First-principles data

Q: What does r2SCAN+U give for MnF2 (manganese(II) fluoride) in Pa-3, #205?
A: The magnetization M is 0.00 Bohr magnetons per atom.

Q: What does GGA-PBE give for La4Pt3As2Te2 in Imm2, #44?
A: The cell volume per atom is 25.7 Å³/atom.

Q: What does r2SCAN+U give for MgScO2Cl in P2/m, #10?
A: The density is 3.31 g cm⁻³.

Q: What does r²SCAN give for Ga2HfTe4 in P-3m1, #164?
A: The cell volume per atom is 32.1 Å³/atom.

Q: What does r²SCAN give for Nb5N6 in P63/mcm?
A: The density is 7.45 g cm⁻³, the E_hull (compound itself excluded from the hull) is -33 meV/atom, the E_coh is 6.82 eV/atom and the density of states at the Fermi level is 0.41 per eV per atom.

Task: estimate the GGA-PBE result for Na2ZrF6 (sodium hexafluorozirconate) in P42/mnm, #136.
Answer: magnetization M 0.00 Bohr magnetons per atom

Task: estimate the an optimally tuned hybrid (PBE-based, with a spin-orbit correction) result for Cs2PbCl6 (cesium hexachloroplumbate(IV)) in Fm-3m, #225.
Answer: computed direct–fundamental bandgap difference (optimally tuned hybrid functional) 0.00 eV

Task: estimate the r2SCAN+rVV10 result for Pb2MgF6 in R3, #146.
Answer: magnetization M 0.00 Bohr magnetons per atom

Task: estimate the r2SCAN+rVV10 result for CsLu5Se8 in Immm, #71.
Answer: density 6.88 g cm⁻³, E_hull (compound itself excluded from the hull) 1 meV/atom and E_coh 5.32 eV/atom

Q: What does HSEsol give for RbInSe2 (rubidium indium diselenide) in C2/c, #15?
A: The computed energy band gap is 2.56 eV.

Q: What does HSE give for Sb2TeSe2 in Pm, #6?
A: The computed energy band gap is 0.85 eV.

Task: estimate the r2SCAN+rVV10 result for Nb9Se in Cmcm.
Answer: density 8.53 g cm⁻³, E_hull (compound itself excluded from the hull) 43 meV/atom, E_coh 6.51 eV/atom and density of states at the Fermi level 0.86 per eV per atom

Task: estimate the r²SCAN result for KRhTe2 in R3m, #160.
Answer: density 5.83 g cm⁻³

Q: What does rev-vdW-DF2 give for ordered AsSe0.5S0.5 in P1, #1?
A: The density is 4.50 g cm⁻³.

Task: estimate the r²SCAN result for filled skutterudite LaFe4As12.
Answer: incompressibility 126 GPa

Task: estimate the r²SCAN result for AgMo6S8 in R-3.
Answer: density 5.68 g cm⁻³, E_hull (compound itself excluded from the hull) 31 meV/atom, E_coh 4.75 eV/atom and density of states at the Fermi level 0.54 per eV per atom

Task: estimate the r2SCAN+rVV10 result for Eu(OH)3 (europium hydroxide) in P21/m, #11.
Answer: formation energy from the elements -1.86 eV/atom
Experiment gives Eu(OH)3 (amorphous) a formation enthalpy of -1317 kJ/mol.

Q: What does r2SCAN+U give for AgMoF4 in I41md, #109?
A: The weak ferromagnetic magnetization μ_0M is 2.2 mT.

Q: What does HSE give for Tl2Cd2Hf3S9 in C2/m, #12?
A: The computed minimum direct energy gap is 1.55 eV.

Q: What does GGA-PBE give for Ag2HfF6 in P-3m1, #164?
A: The cell volume per atom is 16.2 Å³/atom.

Task: estimate the HSE result for LaTiO2N (lanthanum titanium oxynitride) in Imma, #74.
Answer: cell volume per atom 12.1 Å³/atom

Q: What does r²SCAN give for GdSn3 in Pm-3m?
A: The incompressibility is 62 GPa.

Q: What does r²SCAN give for Mn3Si (trimanganese silicide) in Pm-3n, #223?
A: The magnetization M is 0.00 Bohr magnetons per atom.

Task: estimate the r²SCAN result for FeAl in P6/mmm.
Answer: density 4.61 g cm⁻³, E_coh 4.26 eV/atom and density of states at the Fermi level 0.20 per eV per atom
Measurements on FeAl (Pm-3m) find a density of 5.56 g/cm³.